r²SCAN run on hexagonal GaAgV4C2 (P-6m2, hexagonal), B atom occupying a C lattice site (B_C), site fraction 1/8 finished: a = 2.918 Å, lattice parameter c = 13.22 Å, doped-site bond distance d_avg, averaged over the 6 nearest neighbours = 2.044 Å, change in average atomic volume = 0.468 %
HSEsol run on tetragonal CoScBN (P4/nmm, tetragonal), neutral Co antisite on the Sc site (CoSc), supercell of 32 atoms finished: maximum local spin moment = 2.074 Bohr magnetons
optB88-vdW run on orthorhombic Sn2PdLa (Cmcm, orthorhombic) (remark: doubtful: it includes the strain energy of another functional's geometry) finished: formation enthalpy = -0.65 eV atom⁻¹
r2SCAN+D4 run on tetragonal Al2Ag2La(100) surface (I4/mmm, tetragonal), slab thickness = 6.7 Å finished: work function = 3.68 eV